Simulation summary

Crystal  Method  Remark  Density of states within about 0.4 eV of the Fermi energy [states/eV per atom]
cubic Laves phase YAl₂  GGA-PBEsol  doubtful  0.509